Task: estimate the DFT (PBEsol) result for Fe₂Pd₃Au (P4/mmm).
Answer: average DOS within approximately ±0.2 eV of the Fermi level 0.684 states/eV per atom, degree of spin polarisation around EF -54.63 %, G_Hill 68.05 GPa, E_Hill 182.5 GPa, single-crystal elastic constant C11 313.5 GPa and single-crystal elastic constant C12 99.97 GPa

Task: estimate the N12 result for neutral Ga_Cr in La₂CrGa₆ (Fm3̄m) (supercell size: 36 atoms) (remark: not the ground state).
Answer: average DOS within approximately ±0.4 eV of the Fermi level 0.491 states/eV per atom, degree of spin polarisation around EF 11.33 % and maximum site-projected spin moment 1.228 μB

Q: What does r2SCAN-L give for a neutral Sr vacancy (20-fold site) in SrPt3 (R-3m) (36-atom cell, Pt-rich) (remark: doubtful: it includes the strain energy of another functional's geometry)?
A: The formation energy E_f is 1.08 eV.

Task: estimate the DFT-LDA result for Ti₂TaVO₈ (Imm2) (remark: doubtful: it includes the strain energy of another functional's geometry).
Answer: formation energy from the elements -3.26 eV per atom

Q: What does HISS give for Ge₄Si₉C (Cm) (remark: doubtful)?
A: The calculated band gap Eg is 0.53 eV.

Q: What does HSE06 hybrid DFT give for Cr substituting for V in VRu2Si (P4/mmm) (1 in 8) (remark: doubtful)?
A: The average DOS within approximately ±0.4 eV of the Fermi level is 0.158 states/eV per atom and the net spin magnetization integrated over the cell is 9.044 μB.

Task: estimate the DFT (PBEsol) result for MoRu4Ni3 (Pmm2).
Answer: cell parameter a 2.680 Å, lattice parameter b 8.321 Å and c-axis lattice parameter 4.506 Å

Task: estimate the BEEF-vdW result for neutral V_Cu in Y₃CuO (Cmcm) (30-atom cell, chemical potentials of the pure elements) (remark: doubtful: it includes the strain energy of another functional's geometry).
Answer: formation energy E_f 1.29 eV

Task: estimate the DFT (PBEsol) result for a (100)-oriented Au₂Ag₂SnBi surface (I4mm) (slab thickness = 4.1 Å).
Answer: γ_surf 0.82 J/m^2

Task: estimate the BEEF-vdW result for neutral V_As in Sc₇As₂Te₂ (Imm2) (33-atom cell, chemical potentials of the pure elements) (remark: doubtful: it includes the strain energy of another functional's geometry).
Answer: formation energy E_f 3.69 eV

Task: estimate the v2-sregTM result for MnSb₂S₄ (P1̄) (remark: not the ground state).
Answer: maximum site-projected spin moment 4.305 μB

Q: What does HSE06 hybrid DFT give for Zn_Ag in SrAgCuSi₂ (I4̄m2) (1/5 substitution)?
A: The ΔE_sub is -0.36 eV.

Task: estimate the r2SCAN meta-GGA result for a (101)-oriented Ti₃Ir₂Pd surface (P4/mmm) (slab thickness = 11.1 Å).
Answer: workfunction 4.15 eV

Task: estimate the HSE06 hybrid DFT result for a (110) film of Pd3In2Sb (about 12 Å thick (on the ordered crystal's own axes)).
Answer: calculated band gap Eg 0.00 eV

Q: What does PET-OMat-S (machine-learned potential) give for Ti₇Nb₃ (C2/m)?
A: The bulk modulus B0 is 112 GPa.
Measurements on Ti0.7Nb0.3 (alloy, β (bcc), Im-3m) find a bulk modulus of 118.7 GPa (single crystal, from single-crystal elastic constants).

Task: estimate the r2SCAN meta-GGA result for a (110)-oriented HgZnO₂ surface (I4̄2d) (slab thickness = 3.5 Å).
Answer: mean NN distance 1.889 Å, height difference between the highest and lowest nuclei in the film 2.634 Å and minimum interatomic distance 1.822 Å

Task: estimate the HSE12s result for the (100) surface of LaRhSn2 (Cmcm) (4.5 Å film).
Answer: workfunction 3.46 eV

Task: estimate the PET-OMat-S (machine-learned potential) result for Cs₂Zn₂STe₂ (C2/m).
Answer: bulk modulus B0 17 GPa

Task: estimate the r2SCAN meta-GGA result for Cd_Al in InAlPAs (P4̄m2) (dopant: Cd, 25%).
Answer: calculated largest gap near EF 1.246 eV and calculated energy gap between occupied and unoccupied states 0.000 eV

Task: estimate the N12 result for a neutral Te vacancy (site 1 of 6) in Sc2Te3 (P-1) (40-atom cell) (remark: doubtful: the moment doesn't fit the electron count, so bands are partly filled on this k-mesh).
Answer: calculated largest gap near EF 0.260 eV and calculated energy gap between occupied and unoccupied states 0.000 eV

Task: estimate the HSE06 hybrid DFT result for Ga_Ir in A15 Nb₃Ir (dopant: Ga, 6.25%).
Answer: average DOS within approximately ±0.4 eV of the Fermi level 0.464 states/eV per atom

Task: estimate the optB86b-vdW result for Ca₄HfNb₃N₈ (R3̄m) (remark: doubtful: it includes the strain energy of another functional's geometry).
Answer: formation energy from the elements -1.53 eV per atom

Q: What does r2SCAN meta-GGA give for Zr_Hf in HfAsP (P4/nmm) (1/8 substitution)?
A: The average DOS within approximately ±0.4 eV of the Fermi level is 0.299 states/eV per atom.

Task: estimate the HSE06 hybrid DFT result for AuCu₄Zn₄ (I4/mmm).
Answer: average DOS within approximately ±0.4 eV of the Fermi level 0.222 states/eV per atom

Q: What does WC give for a (100)-oriented VGa₃ surface (I4/mmm) (slab thickness = 9.2 Å)?
A: The average DOS within approximately ±0.2 eV of the Fermi level is 0.654 states/eV per atom.

Q: What does r2SCAN meta-GGA give for Tl_Hg (site 2 of 2) in Hg₃ZnSe₄ (I4̄2m) (1/12 substitution)?
A: The cell parameter a is 6.079 Å, the c-axis lattice parameter is 12.13 Å, the average nearest-neighbor distance at the 4-coordinate dopant site is 2.797 Å and the change in cell volume per atom is 1.333 %.

Task: estimate the PBEsol+DMFT result for the (100) surface of CoMnS3 (P21/m) (22.6 Å film).
Answer: maximum long-time d-shell magnetic moment in the paramagnetic phase 3.030 μB and largest unscreened (instantaneous) d-shell local moment 3.306 μB

Task: estimate the r2SCAN meta-GGA result for Zn substituting for Ag in Mg2AgO6I (R3) (1 in 4).
Answer: cell parameter a 5.289 Å, c-axis lattice parameter 14.54 Å, average nearest-neighbor distance at the 3-coordinate dopant site 1.945 Å and change in cell volume per atom -0.445 %

Q: What does HSE06 hybrid DFT give for a (112̄0)-oriented Ti₃VC₂Sb₂ surface (P3m1) (slab thickness = 6.4 Å)?
A: The average DOS within approximately ±0.2 eV of the Fermi level is 0.339 states/eV per atom.

Q: What does r2SCAN meta-GGA give for a (110)-oriented CsSnSb surface (C2/m) (slab thickness = 8.4 Å)?
A: The γ_surf is 0.27 J/m^2.

Q: What does r2SCAN+SOC give for the (110) surface of TiPd4 (I4/m) (13.1 Å film)?
A: The average DOS within approximately ±0.2 eV of the Fermi level is 0.854 states/eV per atom.

Task: estimate the HSE06 hybrid DFT result for Cr₃OsS₄ (P1̄).
Answer: formation energy from the elements -0.04 eV per atom